Computed values

Task: estimate the DFT (r2SCAN) result for AgAuTe4 (space group P2/c).
Answer: calculated density 7.66 g/cm^3, energy above the convex hull of competing phases -19 meV/atom, cohesive energy E_c 2.65 eV/atom and DOS at the Fermi level 0.02 per eV per atom
In the lab, it shows a density of 8.16 g/cm³ (sylvanite, from specific gravity).

Q: What does r²SCAN+rVV10 give for RbBiZnTe3 (rubidium bismuth zinc telluride) (space group Cmcm, no. 63)?
A: The calculated density is 5.92 g/cm^3, the energy above the convex hull of competing phases is 7 meV/atom and the cohesive energy E_c is 2.73 eV/atom.

Task: estimate the DFT (r2SCAN) result for Ti3MoC3 (titanium molybdenum carbide) (space group Cmcm, no. 63).
Answer: calculated density 5.81 g/cm^3, energy above the convex hull of competing phases 81 meV/atom, cohesive energy E_c 6.83 eV/atom and DOS at the Fermi level 0.28 per eV per atom

Q: What does hybrid DFT (HSE06) give for SrNdCrO4 (space group I4mm)?
A: The calculated density is 6.40 g/cm^3 and the energy above the convex hull of competing phases is -12 meV/atom.

Q: What does r²SCAN+rVV10 give for the Tb-Ag-Zn compound Tb2AgZn (space group P4/mmm, no. 123)?
A: The calculated density is 8.98 g/cm^3, the energy above the convex hull of competing phases is 1 meV/atom and the DOS at the Fermi level is 0.75 per eV per atom.

Task: estimate the DFT (r2SCAN) result for Ge5Te6 (space group C2/m, no. 12).
Answer: calculated density 6.08 g/cm^3, energy above the convex hull of competing phases 71 meV/atom, cohesive energy E_c 2.99 eV/atom and DOS at the Fermi level 0.48 per eV per atom

Task: estimate the r²SCAN+rVV10 result for CO4Ti8 (space group P-4m2, no. 115).
Answer: calculated density 5.13 g/cm^3, energy above the convex hull of competing phases 106 meV/atom, cohesive energy E_c 6.42 eV/atom and DOS at the Fermi level 0.71 per eV per atom

Task: estimate the r²SCAN+rVV10 result for CdO3Sb (space group R3, no. 146).
Answer: calculated density 7.02 g/cm^3 and cohesive energy E_c 3.94 eV/atom

Task: estimate the DFT (r2SCAN) result for Ta2Nb2Ru (space group R-3m).
Answer: calculated density 12.73 g/cm^3, energy above the convex hull of competing phases -5 meV/atom, cohesive energy E_c 7.27 eV/atom and DOS at the Fermi level 0.52 per eV per atom

Q: What does DFT (r2SCAN) give for beta-Cu3Ti?
A: The calculated density is 7.82 g/cm^3, the energy above the convex hull of competing phases is 7 meV/atom and the DOS at the Fermi level is 0.65 per eV per atom.

Task: estimate the DFT (r2SCAN) result for PbMgCdO4 (lead magnesium cadmium oxide) (space group Imma, no. 74).
Answer: calculated density 7.20 g/cm^3, energy above the convex hull of competing phases 2 meV/atom and cohesive energy E_c 4.07 eV/atom

Q: What does r²SCAN+rVV10 give for Ba(BrO3)2·H2O (space group C2/c, no. 15)?
A: The calculated density is 4.07 g/cm^3, the energy above the convex hull of competing phases is 79 meV/atom and the cohesive energy E_c is 3.36 eV/atom.
When Ba(BrO3)2·H2O (C2/c) is measured, the density is 3.99 g/cm³ (291 K).

Task: estimate the r²SCAN+rVV10 result for YAg4Cd8 (space group I4/mmm).
Answer: calculated density 8.97 g/cm^3, energy above the convex hull of competing phases 9 meV/atom, cohesive energy E_c 2.27 eV/atom and DOS at the Fermi level 0.45 per eV per atom

Q: What does DFT (r2SCAN) give for Al2S14SiY6 (space group P3, no. 143)?
A: The calculated density is 3.66 g/cm^3, the energy above the convex hull of competing phases is 5 meV/atom and the cohesive energy E_c is 5.34 eV/atom.
Experimentally, Al0.50Y3(Si0.50Al0.50)S7 (alloy, hexagonal, P63) has a density of 3.712 g/cm³ (single crystal, calculated from X-ray cell).

Task: estimate the DFT (r2SCAN) result for La2Mn3FeSi4 (lanthanum manganese iron silicide) (space group P-4m2, no. 115).
Answer: calculated density 5.65 g/cm^3, energy above the convex hull of competing phases 12 meV/atom, cohesive energy E_c 4.68 eV/atom and DOS at the Fermi level 0.27 per eV per atom

Q: What does r²SCAN+rVV10 give for Lu3AlO6 (lutetium aluminum oxide) (space group R-3, no. 148)?
A: The calculated density is 8.71 g/cm^3, the energy above the convex hull of competing phases is 39 meV/atom and the cohesive energy E_c is 7.18 eV/atom.

Q: What does DFT (r2SCAN) give for the Mn-Ir compound MnIr2 (space group I4/mmm, no. 139)?
A: The calculated density is 17.60 g/cm^3, the energy above the convex hull of competing phases is 49 meV/atom, the cohesive energy E_c is 6.10 eV/atom and the DOS at the Fermi level is 0.68 per eV per atom.

Task: estimate the r²SCAN+rVV10 result for AgGaGeSe4 (space group I-4, no. 82).
Answer: calculated density 5.41 g/cm^3, energy above the convex hull of competing phases -15 meV/atom and cohesive energy E_c 3.45 eV/atom
Experiment gives AgGaGeSe4 (tetragonal, I-42d) a density of 5.389 g/cm³ (calculated from X-ray cell).

Task: estimate the r²SCAN+rVV10 result for SrAuSb (strontium gold antimonide) (space group P63/mmc, no. 194).
Answer: calculated density 8.13 g/cm^3, cohesive energy E_c 3.85 eV/atom and DOS at the Fermi level 0.028 per eV per atom

Q: What does rev-vdW-DF2 give for 3R β-In2Se3?
A: The calculated density is 6.08 g/cm^3 and the energy above the convex hull of competing phases is 7 meV/atom.
In the lab, In2Se3 (orthorhombic) shows a density of 5.67 g/cm³.

Q: What does DFT (r2SCAN) give for Pr7Ni8AlBi8 (space group F-43m)?
A: The calculated density is 9.13 g/cm^3, the energy above the convex hull of competing phases is 162 meV/atom and the DOS at the Fermi level is 0.07 per eV per atom.

Q: What does DFT-PBEsol give for the La-Th-Co compound LaThCo4 (space group F-43m, no. 216)?
A: The calculated density is 11.17 g/cm^3, the energy above the convex hull of competing phases is 15 meV/atom and the DOS at the Fermi level is 1.08 per eV per atom.

Q: What does DFT (r2SCAN) give for KMgSb (potassium magnesium antimonide) (space group P4/nmm, no. 129)?
A: The calculated density is 3.22 g/cm^3, the energy above the convex hull of competing phases is -125 meV/atom and the cohesive energy E_c is 2.45 eV/atom.

Task: estimate the DFT (r2SCAN) result for pyrochlore Y2Ti2O7 (space group Fd-3m).
Answer: calculated density 4.98 g/cm^3, energy above the convex hull of competing phases 9 meV/atom and cohesive energy E_c 7.05 eV/atom
When it is measured, the density is 5030 kg/m³.

Q: What does DFT (r2SCAN) give for LaAuPb (space group P63/mmc)?
A: The calculated density is 10.82 g/cm^3, the energy above the convex hull of competing phases is 101 meV/atom, the cohesive energy E_c is 4.17 eV/atom and the DOS at the Fermi level is 0.18 per eV per atom.

Q: What does DFT (r2SCAN) give for Ta2Ge (tantalum germanide) (space group Pnma, no. 62)?
A: The calculated density is 14.27 g/cm^3, the energy above the convex hull of competing phases is 6 meV/atom, the cohesive energy E_c is 6.98 eV/atom and the DOS at the Fermi level is 0.33 per eV per atom.

Q: What does DFT (r2SCAN) give for zinc-blende OZn?
A: The calculated density is 5.70 g/cm^3 and the cohesive energy E_c is 3.76 eV/atom.
Measurements on OZn (P63mc) find a cohesive energy of 174 kcal/mol. Measurements on OZn (zincite, P63mc) find a density of 5.68 g/cm³ (from specific gravity).

Q: What does r²SCAN+D4 give for As8Se3 (space group R-3m, no. 166)?
A: The calculated density is 5.53 g/cm^3, the energy above the convex hull of competing phases is 25 meV/atom and the DOS at the Fermi level is 0.09 per eV per atom.

Q: What does DFT (r2SCAN) give for Sc2Zr3N4 (scandium zirconium nitride) (space group C2/m, no. 12)?
A: The calculated density is 5.85 g/cm^3, the energy above the convex hull of competing phases is 48 meV/atom, the cohesive energy E_c is 6.76 eV/atom and the DOS at the Fermi level is 0.27 per eV per atom.

Task: estimate the DFT (r2SCAN) result for the Rh-Sn compound Rh3Sn (space group P63/mmc, no. 194).
Answer: calculated density 11.74 g/cm^3, energy above the convex hull of competing phases 21 meV/atom, cohesive energy E_c 5.16 eV/atom and DOS at the Fermi level 0.79 per eV per atom

Q: What does rev-vdW-DF2 give for Br4I3SeTa3 (space group P3m1, no. 156)?
A: The calculated density is 7.12 g/cm^3 and the energy above the convex hull of competing phases is 16 meV/atom.

Q: What does DFT (r2SCAN) give for the Ti-Ru compound Ti2Ru (space group I4/mmm, no. 139)?
A: The calculated density is 7.18 g/cm^3, the energy above the convex hull of competing phases is 19 meV/atom, the cohesive energy E_c is 5.78 eV/atom and the DOS at the Fermi level is 0.94 per eV per atom.